* tetragonal HfSnO<sub>4</sub> (space group I4<sub>1</sub>/amd, no. 141): DFT-HSE06 mean atomic volume 13.0 Å³/atom